We ran GLLB-SC on monoclinic zirconium tin sulfide ZrSn$_{2}$S$_{6}$ (C2/m, monoclinic) and found that its hole mass (harmonic mean over directions) is 1.331 m_e.
When rhombohedral Li$_{2}$SbNbO$_{6}$ (R-3, rhombohedral) (+2% uniaxial strain along [11-20]) is calculated with GGA-PBEsol (remark: doubtful), the hole mass (harmonic mean over directions) is 2.123 m_e.